DFT results

PET-MAD-S 1.6 (machine-learned potential) gives AlGa4P5 (Imm2) a lowest optical phonon frequency at Γ (imaginary shown as negative) of 80.94 cm⁻¹.

DFT (PBE) gives Rb2LiFeF6 (P-3m1) a lowest optical phonon frequency at Γ (imaginary shown as negative) of 17.52 cm⁻¹.

PET-MAD-S 1.6 (machine-learned potential) predicts that Al3Ga2P4As (Cm) has a lowest optical phonon frequency at Γ (imaginary shown as negative) of 92.38 cm⁻¹.

PET-OMAD-S (machine-learned potential) gives RbKH2 (R-3m) a lowest optical phonon frequency at Γ (imaginary shown as negative) of 59.43 cm⁻¹.

PET-OMAD-S (machine-learned potential) gives WNb3Ta2C6 (C2/m) a lowest optical phonon frequency at Γ (imaginary shown as negative) of -63.52 cm⁻¹.

MACE-MPA-0 (machine-learned potential) predicts that NiPtGeSi (Pmc21) has a lowest optical phonon frequency at Γ (imaginary shown as negative) of 59.52 cm⁻¹.

DFT (PBEsol) predicts that B4N3P (Cm) has a lowest optical phonon frequency at Γ (imaginary shown as negative) of 97.07 cm⁻¹.

SevenNet-0 (machine-learned potential) predicts that Sc5InN6 (C2/m) has a lowest optical phonon frequency at Γ (imaginary shown as negative) of 154.4 cm⁻¹.

PET-MAD-S 1.6 (machine-learned potential) predicts that Ga5PAs2Sb2 (Imm2) has a lowest optical phonon frequency at Γ (imaginary shown as negative) of 57.81 cm⁻¹.

DFT (PBEsol) predicts that HgZrS3 (R-3c) has a lowest optical phonon frequency at Γ (imaginary shown as negative) of 22.68 cm⁻¹.

PBE+D3(BJ) gives HgPBr (Cm) a lowest optical phonon frequency at Γ (imaginary shown as negative) of 42.09 cm⁻¹.

DFT (PBEsol) predicts that Mo2TaSbN2 (P4mm) has a lowest optical phonon frequency at Γ (imaginary shown as negative) of 53.43 cm⁻¹.

MACE-MPA-0 (machine-learned potential) predicts that NiAuLi2O4 (I-4m2) has a lowest optical phonon frequency at Γ (imaginary shown as negative) of 138.7 cm⁻¹.

DFT (PBEsol) gives CrLiPBr (P3m1) a lowest optical phonon frequency at Γ (imaginary shown as negative) of 107.5 cm⁻¹.

MACE-MPA-0 (machine-learned potential) gives W3Mo4 (C2/m) a lowest optical phonon frequency at Γ (imaginary shown as negative) of 96.02 cm⁻¹.

PET-MAD-S 1.6 (machine-learned potential) gives NbTaSc2N4 (P-6m2) a lowest optical phonon frequency at Γ (imaginary shown as negative) of 119.4 cm⁻¹.

PET-OMat-S+D3(BJ) (machine-learned potential) gives Bi2BrI5 (Cm) a lowest optical phonon frequency at Γ (imaginary shown as negative) of 32.34 cm⁻¹.

PET-MAD-S 1.6 (machine-learned potential) predicts that Bi2Sn6AuPd (P2) has a lowest optical phonon frequency at Γ (imaginary shown as negative) of 32.49 cm⁻¹.

PET-OMat-S (machine-learned potential) gives Ti3CrCN3 (Cm) a lowest optical phonon frequency at Γ (imaginary shown as negative) of 146.0 cm⁻¹.

PET-OMat-S (machine-learned potential) gives Zr3CN2 (Immm) a lowest optical phonon frequency at Γ (imaginary shown as negative) of 174.5 cm⁻¹.

DFT (PBE) gives HfZrN2 (P-6m2) a lowest optical phonon frequency at Γ (imaginary shown as negative) of 158.2 cm⁻¹.

DFT (PBE) predicts that RhRu3 (Pmmn) has a lowest optical phonon frequency at Γ (imaginary shown as negative) of 110.4 cm⁻¹.

MACE-MPA-0 (machine-learned potential) gives Co3Fe (C2/c) a lowest optical phonon frequency at Γ (imaginary shown as negative) of 98.57 cm⁻¹.

DFT-LDA predicts that MnCdCl4 (C2/m) has a lowest optical phonon frequency at Γ (imaginary shown as negative) of 57.17 cm⁻¹.